Computed values

monoclinic InYO2F2 (P2_1, no. 4)
functional: r²SCAN
ρ_calc: 5.41 g/cm^3
formation energy ΔEcp relative to the most competing phases: 107 meV/atom
cohesive energy (E_coh): 5.54 eV atom⁻¹

cubic MoKO3 (Pm-3m, no. 221)
functional: r²SCAN
ρ_calc: 5.06 g/cm^3
formation energy ΔEcp relative to the most competing phases: -1 meV/atom
cohesive energy (E_coh): 5.23 eV atom⁻¹
total density of states (TDOS) at EF: 0.21 per eV per atom

Mg2PdAgSnSb (Pmm2)
functional: r2SCAN+rVV10
ρ_calc: 6.47 g/cm^3
formation energy ΔEcp relative to the most competing phases: 31 meV/atom
cohesive energy (E_coh): 3.33 eV atom⁻¹
total density of states (TDOS) at EF: 0.29 per eV per atom

monoclinic Ni11O18 (C2/m, no. 12)
functional: r2SCAN+U
ρ_calc: 5.22 g/cm^3
formation energy ΔEcp relative to the most competing phases: 100 meV/atom

orthorhombic Ga2InN3 (Cmc2_1, no. 36)
functional: r²SCAN
ρ_calc: 6.48 g/cm^3
formation energy ΔEcp relative to the most competing phases: 12 meV/atom
cohesive energy (E_coh): 4.18 eV atom⁻¹

cubic OsTaP (F-43m, no. 216)
functional: r²SCAN
ρ_calc: 14.15 g/cm^3
cohesive energy (E_coh): 6.50 eV atom⁻¹
total density of states (TDOS) at EF: 0.664 per eV per atom

tsumoite (BiTe)
functional: r2SCAN+D4
ρ_calc: 7.92 g/cm^3
formation energy ΔEcp relative to the most competing phases: 3 meV/atom
total density of states (TDOS) at EF: 0.02 per eV per atom
experimental value: density 8.16 g/cm³ (tsumoite, hexagonal)

trigonal Sb3AsSe5S (P3m1, no. 156)
functional: r2SCAN+rVV10
ρ_calc: 5.54 g/cm^3
formation energy ΔEcp relative to the most competing phases: 41 meV/atom
cohesive energy (E_coh): 3.02 eV atom⁻¹

trigonal NbTi2 (P-3m1, no. 164)
functional: r²SCAN
ρ_calc: 5.93 g/cm^3
formation energy ΔEcp relative to the most competing phases: 64 meV/atom
cohesive energy (E_coh): 5.18 eV atom⁻¹
total density of states (TDOS) at EF: 1.50 per eV per atom

Ti3NiN (Cmcm)
functional: r²SCAN
ρ_calc: 5.67 g/cm^3
cohesive energy (E_coh): 5.75 eV atom⁻¹
total density of states (TDOS) at EF: 0.57 per eV per atom

orthorhombic Pt5Si3 (Pbam, no. 55)
functional: r²SCAN
ρ_calc: 14.55 g/cm^3
formation energy ΔEcp relative to the most competing phases: 202 meV/atom
cohesive energy (E_coh): 5.85 eV atom⁻¹
total density of states (TDOS) at EF: 0.25 per eV per atom

trigonal InGeS (P-3m1, no. 164)
functional: r2SCAN+rVV10
ρ_calc: 4.81 g/cm^3
formation energy ΔEcp relative to the most competing phases: 21 meV/atom
cohesive energy (E_coh): 3.72 eV atom⁻¹

RaZrO3 (Pm-3m)
functional: r²SCAN
ρ_calc: 7.93 g/cm^3
formation energy ΔEcp relative to the most competing phases: -53 meV/atom
cohesive energy (E_coh): 6.65 eV atom⁻¹

monoclinic Hg3CuO4 (P2_1/c, no. 14)
functional: r2SCAN+U
ρ_calc: 10.38 g/cm^3
formation energy ΔEcp relative to the most competing phases: 52 meV/atom

cubic Mn3LiTe4 (P-43m, no. 215)
functional: r²SCAN
ρ_calc: 4.57 g/cm^3
formation energy ΔEcp relative to the most competing phases: 75 meV/atom
cohesive energy (E_coh): 3.15 eV atom⁻¹
total density of states (TDOS) at EF: 0.35 per eV per atom

rhombohedral CrCuS2 (R-3m, no. 166)
functional: r2SCAN+rVV10
ρ_calc: 4.10 g/cm^3
formation energy ΔEcp relative to the most competing phases: 66 meV/atom
cohesive energy (E_coh): 4.23 eV atom⁻¹

trigonal GaIrZrMg (P-3, no. 147)
functional: r²SCAN
ρ_calc: 8.32 g/cm^3
formation energy ΔEcp relative to the most competing phases: 39 meV/atom
cohesive energy (E_coh): 5.01 eV atom⁻¹
total density of states (TDOS) at EF: 0.29 per eV per atom

cubic IrGe2 (Fm-3m, no. 225)
functional: rev-vdW-DF2
ρ_calc: 10.62 g/cm^3
formation energy ΔEcp relative to the most competing phases: 59 meV/atom
total density of states (TDOS) at EF: 0.39 per eV per atom

PdPtBe2 (P4/mmm)
functional: r²SCAN
ρ_calc: 11.80 g/cm^3
formation energy ΔEcp relative to the most competing phases: 8 meV/atom
cohesive energy (E_coh): 5.03 eV atom⁻¹
total density of states (TDOS) at EF: 0.24 per eV per atom

tetragonal HgOs5Hf6 (P4/mmm, no. 123)
functional: PBEsol
ρ_calc: 17.69 g/cm^3
total density of states (TDOS) at EF: 0.40 per eV per atom

Rb2KCu3P2 (R-3m)
functional: r2SCAN+rVV10
ρ_calc: 3.91 g/cm^3
formation energy ΔEcp relative to the most competing phases: 33 meV/atom
cohesive energy (E_coh): 3.12 eV atom⁻¹

hexagonal Zr2BAs (P6_3/mmc, no. 194)
functional: r²SCAN
ρ_calc: 6.34 g/cm^3
formation energy ΔEcp relative to the most competing phases: 159 meV/atom
cohesive energy (E_coh): 6.10 eV atom⁻¹
total density of states (TDOS) at EF: 0.27 per eV per atom

hexagonal Zr3B4S (P-6m2, no. 187)
functional: r²SCAN
ρ_calc: 6.02 g/cm^3
formation energy ΔEcp relative to the most competing phases: 30 meV/atom
cohesive energy (E_coh): 6.83 eV atom⁻¹
total density of states (TDOS) at EF: 0.11 per eV per atom

RuRhAl2 (Fm-3m)
functional: PBEsol
ρ_calc: 8.18 g/cm^3
formation energy ΔEcp relative to the most competing phases: -16 meV/atom
total density of states (TDOS) at EF: 0.27 per eV per atom